Calculated properties

crystal, case, method, remark, result
As in place of one Mo atom 1.1 Å below the Si-terminated tetragonal MoSi2(112) surface, As relaxes off the site, r2SCAN+rVV10 on rescaled rev-vdW-DF2 geometries, "the same calculation in rev-vdW-DF2 missed its lab check on pure metals; metastable, as the impurity lies lower away from the site", "substitution energy (As taken from gaseous AsH3 minus 3/2 H2, Mo returned to solid Mo) 1.91 eV; segregation energy (from the like site 5.0 Å deep, negative if this site is favored) -2.98 eV"
Si-terminated IrSi(011) slab with Ag substituted at one Si site 4.5 Å below the surface, b < a < c setting, BEEF-vdW on rescaled rev-vdW-DF2 geometries, "the same calculation in rev-vdW-DF2 missed its lab check on pure metals; a whole plane shifted sideways, so it may depend on the slab's size", "substitution energy (Ag taken from solid Ag, Si returned to solid Si) 3.69 eV"
Cl in place of one Al atom 1.1 Å below the Al-terminated Al3Ti(110) surface, Cl relaxes off the site, BEEF-vdW on rescaled rev-vdW-DF2 geometries, the same calculation in rev-vdW-DF2 missed its lab check on pure metals, "substitution energy (Cl taken from gaseous HCl minus ½ H2, Al returned to solid Al) 0.96 eV; segregation energy (from the like site 4.0 Å deep, negative if this site is favored) -0.91 eV"
Ni/Si-terminated NiSi(010) with one Si atom 1.6 Å below the surface replaced by Al, b < a < c setting, r2SCAN+rVV10 on rescaled rev-vdW-DF2 geometries, the same calculation in rev-vdW-DF2 missed its lab check on pure metals, "substitution energy (Al taken from solid Al, Si returned to solid Si) 0.08 eV; segregation energy (from the like site 5.0 Å deep, negative if this site is favored) 0.08 eV"
Ni_Al defect 4.9 Å beneath the Al/Sc-terminated (111) surface of Al3Sc, -, r2SCAN+rVV10 on rescaled rev-vdW-DF2 geometries, the same calculation in rev-vdW-DF2 missed its lab check on pure metals, "substitution energy (Ni taken from ferromagnetic solid Ni, Al returned to solid Al) 0.15 eV"
ferromagnetic Ni(100) with one Ni atom at a depth of 5.2 Å replaced by Al, -, RPBE on rescaled rev-vdW-DF2 geometries, the same calculation in rev-vdW-DF2 missed its lab check on pure metals, "substitution energy (Al taken from solid Al, Ni returned to ferromagnetic solid Ni) -1.52 eV"
Ge in place of one Si atom in the top plane of the Co/Si-terminated CoSi2(110) surface, -, rev-vdW-DF2, this method missed its lab check on pure metals, "substitution energy (Ge taken from solid Ge, Si returned to solid Si) 0.05 eV; segregation energy (from the like site 3.8 Å deep, negative if this site is favored) -0.65 eV"
Ta substituting for one Al atom in the first atomic layer of Al-terminated γ-TiAl(110), indices given with respect to the four-atom unit cell, BEEF-vdW on rescaled rev-vdW-DF2 geometries, the same calculation in rev-vdW-DF2 missed its lab check on pure metals, "substitution energy (Ta taken from solid Ta, Al returned to solid Al) 1.72 eV; segregation energy (from the like site 5.5 Å deep, negative if this site is favored) 0.64 eV"
Ta in place of one Mo atom 3.0 Å below the Mo(100) surface, -, BEEF-vdW on rescaled rev-vdW-DF2 geometries, the same calculation in rev-vdW-DF2 missed its lab check on pure metals, "substitution energy (Ta taken from solid Ta, Mo returned to solid Mo) -0.53 eV; segregation energy (from the like site 4.6 Å deep, negative if this site is favored) -0.19 eV"
Si-terminated TaSi2(10-12) slab with W substituted at one Si site 0.4 Å below the surface, -, BEEF-vdW on rescaled rev-vdW-DF2 geometries, the same calculation in rev-vdW-DF2 missed its lab check on pure metals, "substitution energy (W taken from solid W, Si returned to solid Si) 2.74 eV; segregation energy (from the like site 4.2 Å deep, negative if this site is favored) 0.39 eV"
single Ti-for-W substitution 1.2 Å under the terminating Si plane of tetragonal WSi2(112), -, r2SCAN+rVV10 on rescaled rev-vdW-DF2 geometries, the same calculation in rev-vdW-DF2 missed its lab check on pure metals, "substitution energy (Ti taken from solid Ti, W returned to solid W) -0.61 eV; segregation energy (from the like site 5.1 Å deep, negative if this site is favored) -0.38 eV"
B in place of one Si atom 3.0 Å below the Co/Si-terminated CoSi(100) surface, -, RPBE on rescaled rev-vdW-DF2 geometries, the same calculation in rev-vdW-DF2 missed its lab check on pure metals; the clean slab may be magnetic, "substitution energy (B taken from gaseous BH3 minus 3/2 H2, Si returned to solid Si) 0.69 eV"
Si-terminated NiSi2(111) slab with Ag substituted at one Si site 3.0 Å below the surface, -, rev-vdW-DF2, this method missed its lab check on pure metals, "substitution energy (Ag taken from solid Ag, Si returned to solid Si) 0.59 eV; segregation energy (from the like site 4.6 Å deep, negative if this site is favored) 0.06 eV"
"Hf occupying a single Ru vacancy in CsCl-type RuSi, 4.2 Å below the mixed Ru–Si termination of the (110) surface", -, rev-vdW-DF2, this method missed its lab check on pure metals, "substitution energy (Hf taken from solid Hf, Ru returned to solid Ru) 1.58 eV"
Ti in place of one N atom 4.8 Å below the N-terminated ε-TaN(10-11) surface, Ti relaxes off the site, RPBE on rescaled rev-vdW-DF2 geometries, "the same calculation in rev-vdW-DF2 missed its lab check on pure metals; metastable, as a structure with a displaced host atom lies over 1 eV lower", "substitution energy (Ti taken from solid Ti, N returned to gaseous NH3 minus 3/2 H2) 7.82 eV"
Ge in place of one Si atom in the top plane of the Si-terminated MnP-type RhSi(011) surface, b < a < c setting, BEEF-vdW on rescaled rev-vdW-DF2 geometries, the same calculation in rev-vdW-DF2 missed its lab check on pure metals, "substitution energy (Ge taken from solid Ge, Si returned to solid Si) 0.13 eV; segregation energy (from the like site 4.2 Å deep, negative if this site is favored) -0.53 eV"
N in place of one Ru atom 2.1 Å below the Al/Ru-terminated RuAl(110) surface, N relaxes off the site, rev-vdW-DF2, this method missed its lab check on pure metals, "substitution energy (N taken from gaseous NH3 minus 3/2 H2, Ru returned to solid Ru) 1.99 eV; segregation energy (from the like site 4.2 Å deep, negative if this site is favored) -0.61 eV"
single N_Si defect in the first atomic layer of TiSi(210) (Si/Ti termination), axes b < c < a, rev-vdW-DF2, this method missed its lab check on pure metals, "substitution energy (N taken from gaseous NH3 minus 3/2 H2, Si returned to solid Si) 0.55 eV; segregation energy (from the like site 5.0 Å deep, negative if this site is favored) -0.65 eV"
boron replacing one host atom in the outermost plane of the niobium (110) surface, relaxed B position: off-site, RPBE on rescaled rev-vdW-DF2 geometries, the same calculation in rev-vdW-DF2 missed its lab check on pure metals, "substitution energy (B taken from gaseous BH3 minus 3/2 H2, Nb returned to solid Nb) -0.33 eV; segregation energy (from the like site 4.6 Å deep, negative if this site is favored) -0.82 eV"
Al/Co-terminated CoAl(110) with one Co atom 0.2 Å below the surface replaced by P, relaxed P position: off-site, BEEF-vdW on rescaled rev-vdW-DF2 geometries, the same calculation in rev-vdW-DF2 missed its lab check on pure metals, "substitution energy (P taken from gaseous PH3 minus 3/2 H2, Co returned to ferromagnetic solid Co) -0.13 eV; segregation energy (from the like site 4.1 Å deep, negative if this site is favored) -2.38 eV"
Sb in place of one W atom 3.1 Å below the W(100) surface, -, BEEF-vdW on rescaled rev-vdW-DF2 geometries, the same calculation in rev-vdW-DF2 missed its lab check on pure metals, "substitution energy (Sb taken from gaseous SbH3 minus 3/2 H2, W returned to solid W) 0.73 eV; segregation energy (from the like site 4.6 Å deep, negative if this site is favored) -0.49 eV"
Mo in place of one Nb atom 3.3 Å below the Si-terminated NbSi2(10-12) surface, -, RPBE on rescaled rev-vdW-DF2 geometries, the same calculation in rev-vdW-DF2 missed its lab check on pure metals, "substitution energy (Mo taken from solid Mo, Nb returned to solid Nb) 0.28 eV; segregation energy (from the like site 4.1 Å deep, negative if this site is favored) -0.03 eV"
Cl in place of one N atom 4.3 Å below the TiN(100) surface, -, r2SCAN+rVV10 on rescaled rev-vdW-DF2 geometries, the same calculation in rev-vdW-DF2 missed its lab check on pure metals, "substitution energy (Cl taken from gaseous HCl minus ½ H2, N returned to gaseous NH3 minus 3/2 H2) 4.68 eV"
substitutional tungsten impurity on a host site 0.7 Å below the stepped (211) face of rhodium, -, rev-vdW-DF2, this method missed its lab check on pure metals, "substitution energy (W taken from solid W, Rh returned to solid Rh) -0.76 eV; segregation energy (from the like site 4.5 Å deep, negative if this site is favored) 0.16 eV"
Cu_Al defect 2.1 Å beneath the Al/Ni-terminated (110) surface of NiAl, -, rev-vdW-DF2, this method missed its lab check on pure metals, "substitution energy (Cu taken from solid Cu, Al returned to solid Al) 1.24 eV; segregation energy (from the like site 4.2 Å deep, negative if this site is favored) 0.16 eV"
tantalum replacing one host atom in the outermost plane of the iridium (100) surface, -, RPBE on rescaled rev-vdW-DF2 geometries, "the same calculation in rev-vdW-DF2 missed its lab check on pure metals; the real surface reconstructs, unlike this one", "substitution energy (Ta taken from solid Ta, Ir returned to solid Ir) -1.51 eV; segregation energy (from the like site 3.8 Å deep, negative if this site is favored) 0.38 eV"
Ag_Pt in Pt(111) (site depth 2.3 Å), -, rev-vdW-DF2, this method missed its lab check on pure metals, "substitution energy (Ag taken from solid Ag, Pt returned to solid Pt) -0.03 eV; segregation energy (from the like site 4.6 Å deep, negative if this site is favored) -0.15 eV"
O in place of one Si atom 5.6 Å below the Si-terminated ZrSi2(021) surface, axes c < a < b, rev-vdW-DF2, this method missed its lab check on pure metals, "substitution energy (O taken from gaseous H2O minus H2, Si returned to solid Si) 1.25 eV"
O in place of one Ti atom 4.5 Å below the Ti(0001) surface, O relaxes off the site, RPBE on rescaled rev-vdW-DF2 geometries, "the same calculation in rev-vdW-DF2 missed its lab check on pure metals; magnetic, but relaxed without spin", "substitution energy (O taken from gaseous H2O minus H2, Ti returned to solid Ti) -0.80 eV"
B_Ta in a-Ta50Si20N30, site average, PBEsol on r2SCAN geometries, not checked against measurements; a learned potential made the glass, substitution energy (against bulk B and bulk Ta) 2.11 eV
Al in place of one Cu atom 5.4 Å below the Cu(100) surface, -, r2SCAN+rVV10 on rescaled rev-vdW-DF2 geometries, the same calculation in rev-vdW-DF2 missed its lab check on pure metals, "substitution energy (Al taken from solid Al, Cu returned to solid Cu) -0.72 eV"
scandium incorporated at one Si lattice site 3.1 Å beneath the Si-terminated (111) surface of TiSi2 (C54), indices refer to a cell with a < b < c, BEEF-vdW on rescaled rev-vdW-DF2 geometries, the same calculation in rev-vdW-DF2 missed its lab check on pure metals; the clean surface is partly reconstructed, "substitution energy (Sc taken from solid Sc, Si returned to solid Si) 0.64 eV; segregation energy (from the like site 4.4 Å deep, negative if this site is favored) -0.36 eV"